Calculated properties

DFT (r2SCAN) gives platinum monoxide [Pmmm] a formation energy of -0.41 eV per atom. In experiments on PtO (P42/mmc), the formation enthalpy is -71.2 kJ/mol (298 K).
DFT (r2SCAN) gives NaMgSiF7 [Imma] a formation energy of -3.50 eV per atom.
DFT (r2SCAN) predicts that NaNdMnWO6 [P21] has a formation energy of -2.67 eV per atom.
DFT (r2SCAN) predicts that Sc2Ir4PtBeB2 [P4/mbm] has a formation energy of -0.86 eV per atom.
r2SCAN+rVV10 gives intermetallic Co4Pd [C2/c] a formation energy of 0.07 eV per atom.
r2SCAN+rVV10 gives the magnesium cobalt selenide Mg2CoSe3 [R-3m] a formation energy of -1.00 eV per atom.
DFT (r2SCAN) gives the lithium silicide Li2Si [I4/mmm] a formation energy of -0.14 eV per atom.
DFT (r2SCAN) gives Sr2YPSe6 [P21] a formation energy of -1.50 eV per atom.
DFT (r2SCAN) gives BaBiCuF7 [Pna21] a formation energy of -2.85 eV per atom.
DFT (r2SCAN) predicts that CuV2Se4 [Fd-3m] has a formation energy of -0.77 eV per atom.
r2SCAN+rVV10 gives Ge2Bi5 [Pmna] a formation energy of 0.05 eV per atom.
DFT (r2SCAN) gives Ta4N [C2/c] a formation energy of -0.59 eV per atom.
r2SCAN+U predicts that KBaMnFeVO5(PO4) [C2/m] has a formation energy of -2.48 eV per atom.
DFT (r2SCAN) predicts that the barium zinc tin selenide BaZnSnSe4 [Ama2] has a formation energy of -1.16 eV per atom.
r2SCAN+rVV10 gives the tantalum phosphide Ta4P [Cmcm] (spin polarization neglected) a formation energy of -0.49 eV per atom.
DFT (r2SCAN) gives the strontium lanthanum copper oxide SrLa2CuO5 [Pnnm] a formation energy of -2.75 eV per atom.
DFT (r2SCAN) predicts that the zinc aluminum chromium nitride Zn3AlCrN4 [P21/c] has a formation energy of -0.49 eV per atom.
DFT (r2SCAN) predicts that the titanium gallium nitride Ti2Ga2N [P63/mmc] has a formation energy of -1.03 eV per atom.
r2SCAN+rVV10 gives Li2BiO2(IO3) [Pnnm] a formation energy of -1.29 eV per atom.
r2SCAN+rVV10 predicts that Ag13Au3Te6S2 [R32] (no spin) has a formation energy of -0.07 eV per atom.
DFT-PBEsol gives Sr2La2NiTa2N7 [Immm] a formation energy of -1.18 eV per atom.
DFT (r2SCAN) gives the zinc indium silicide Zn3InSi [P-1] a formation energy of 0.05 eV per atom.
DFT (r2SCAN) gives intermetallic TiFe3Ga2 [P-3m1] a formation energy of -0.15 eV per atom.
DFT (r2SCAN) predicts that the strontium manganese hafnium nitride SrMn3HfN5 [Cmcm] has a formation energy of -0.96 eV per atom.
r2SCAN+U predicts that the yttrium copper oxide Y4Cu4O9 [Pmm2] has a formation energy of -2.56 eV per atom.
DFT (r2SCAN) predicts that the magnesium tungsten nitride Mg3WN4 [Pmn21] has a formation energy of -1.08 eV per atom.
DFT (r2SCAN) predicts that NaPbNdIrO6 [P21] has a formation energy of -1.83 eV per atom.
DFT (r2SCAN) predicts that the nickel molybdenum nitride NiMo2N3 [P-31m] has a formation energy of -0.37 eV per atom.
DFT (r2SCAN) gives the barium magnesium tin selenide BaMgSn2Se6 [P21/c] a formation energy of -1.04 eV per atom.
DFT (r2SCAN) gives the strontium chromium nitride SrCr4N4 [I4/m] a formation energy of -0.72 eV per atom.
DFT (r2SCAN) predicts that the calcium titanium indium silicide CaTiInSi2 [Cmc21] has a formation energy of -0.37 eV per atom.
r2SCAN+rVV10 gives Zr2SnS6 [P-3m1] a formation energy of -1.37 eV per atom.